crystal; symmetry; method; ΔHf [eV/atom]
monoclinic Zr₈C₃O₂; C2/m, No. 12; DFT (r2SCAN); -1.36